| Formula | Symmetry | Case | Method | Remark | Result |
|---|---|---|---|---|---|
| ordered Sc₀.₅Al₀.₅N | Pmc2₁ | Si_Al center, at the allowed chemical potentials that minimize its formation energy | r2SCAN with HSE06 band edges | - | defect formation energy E^f for a mid-gap Fermi level -0.76 eV |
| ordered Mg₀.₅Hg₀.₅O | R3̄m | Li_Mg center | r2SCAN with HSE06 band edges | further charges may be stable | emission FWHM at 300 K for electron capture in charge state 0 0.42 eV |
| Sr₂HfO₄ | I4₁/acd | V_O center, Wyckoff 16d, x = 0, y = 0.25, z = 0.29, optimal growth conditions for forming this defect | r2SCAN with HSE06 band edges | further charges may be stable; The perfect crystal gains by a distortion that a defect or a carrier set off in another calculation, so it is probably unstable at 0 K, and these numbers are for the undistorted form | formation energy (charge +2, Fermi level at VBM) -6.84 eV; formation energy (charge +1, Fermi level at VBM) -3.60 eV; formation energy (charge 0, Fermi level at VBM) 0.58 eV |
| chalcopyrite BeSiAs₂ | - | Si_As center | r2SCAN with HSE06 band edges | - | number of unpaired electrons (q = 0) 1; number of unpaired electrons (q = -1) 0.00 |